- gas-phase reaction WO(NMe2)4 → WO(NMe2)3 + NMe2: a collision-limit estimate on PBE0-D3(BJ) (remark: not checked against measurements) log10 of an upper bound on the high-pressure rate constant in s⁻¹ at 200 °C -1.9, log10 of an upper bound on the high-pressure rate constant in s⁻¹ at 300 °C 2.0, log10 of an upper bound on the high-pressure rate constant in s⁻¹ at 400 °C 4.6
- gas-phase reaction VO(NEt2)3 → VO(NEt2)2 + NEt2: a collision-limit estimate on ωB97M(2)//PBE0-D3(BJ) (remark: not checked against measurements) log10 of an upper bound on the high-pressure rate constant in s⁻¹ at 200 °C -13.7, log10 of an upper bound on the high-pressure rate constant in s⁻¹ at 300 °C -7.6, log10 of an upper bound on the high-pressure rate constant in s⁻¹ at 400 °C -3.3
- gas-phase reaction SnCl2(NMe2)2 → SnCl2(NMe2) + NMe2: a collision-limit estimate on PBE0-D3(BJ) (remark: not checked against measurements) log10 of an upper bound on the high-pressure rate constant in s⁻¹ at 200 °C -0.7, log10 of an upper bound on the high-pressure rate constant in s⁻¹ at 300 °C 3.0, log10 of an upper bound on the high-pressure rate constant in s⁻¹ at 400 °C 5.7
- the gas-phase reaction Rh(hfac)(cod) → Rh(hfac) + cod, cod: 1,5-cyclooctadiene, hfac: hexafluoroacetylacetonato: a collision-limit estimate on PBE0-D3(BJ) (remark: not checked against measurements; the functionals disagree widely; a ground state's spin is unsure) log10 of an upper bound on the high-pressure rate constant in s⁻¹ at 200 °C -19.3, log10 of an upper bound on the high-pressure rate constant in s⁻¹ at 300 °C -12.1, log10 of an upper bound on the high-pressure rate constant in s⁻¹ at 400 °C -7.1
- gas-phase reaction AlFCl2 → AlCl2 + F: a collision-limit estimate on ωB97M-V//PBE0-D3(BJ) (remark: not checked against measurements) log10 of an upper bound on the high-pressure rate constant in s⁻¹ at 200 °C -53.6, log10 of an upper bound on the high-pressure rate constant in s⁻¹ at 300 °C -41.3, log10 of an upper bound on the high-pressure rate constant in s⁻¹ at 400 °C -32.6
- gas-phase reaction SiPh4 → SiPh3 + Ph: a collision-limit estimate on ωB97M-V//PBE0-D3(BJ) (remark: not checked against measurements) log10 of an upper bound on the high-pressure rate constant in s⁻¹ at 200 °C -27.0, log10 of an upper bound on the high-pressure rate constant in s⁻¹ at 300 °C -18.6, log10 of an upper bound on the high-pressure rate constant in s⁻¹ at 400 °C -12.8
- gas-phase reaction YEtCl2 → YCl2 + Et: a collision-limit estimate on CCSD(T)//PBE0-D3(BJ) (remark: not checked against measurements) log10 of an upper bound on the high-pressure rate constant in s⁻¹ at 200 °C -11.3, log10 of an upper bound on the high-pressure rate constant in s⁻¹ at 300 °C -6.0, log10 of an upper bound on the high-pressure rate constant in s⁻¹ at 400 °C -2.3
- gas-phase reaction HfCp(NMe2)3 → HfCp(NMe2)2 + NMe2: a collision-limit estimate on PBE0-D3(BJ) (remark: not checked against measurements) log10 of an upper bound on the high-pressure rate constant in s⁻¹ at 200 °C -19.2, log10 of an upper bound on the high-pressure rate constant in s⁻¹ at 300 °C -12.4, log10 of an upper bound on the high-pressure rate constant in s⁻¹ at 400 °C -7.6